Compound  Symmetry  Theory  Result
RbGaH<sub>2</sub>P<sub>2</sub>O<sub>6</sub>  P6<sub>3</sub>mc  r2SCAN  nearest-neighbour H–P distance 1.39 Å; nearest-neighbour P–O distance 1.52 Å; nearest-neighbour Ga–O distance 1.97 Å; nearest-neighbour Rb–O distance 3.02 Å
RhSr<sub>2</sub>P  R3m  r2SCAN+rVV10  nearest-neighbour Rh–P distance 2.40 Å; nearest-neighbour Sr–P distance 3.13 Å; nearest-neighbour Sr–Rh distance 3.13 Å
Y<sub>2</sub>OSeF<sub>2</sub>  P6<sub>3</sub>/m  r2SCAN  nearest-neighbour Y–O distance 2.25 Å; nearest-neighbour Y–F distance 2.35 Å; nearest-neighbour Y–Se distance 3.02 Å
CaEu2ReO6  P21/c  r2SCAN  nearest-neighbour Re–O distance 1.95 Å; nearest-neighbour Ca–O distance 2.28 Å; nearest-neighbour Eu–O distance 2.40 Å